Calculated properties

Ti3WRu3Co [P4mm] by r2SCAN -> S-wave velocity of the polycrystalline material 3.341 km/s, Debye temperature (elastic) 458.2 K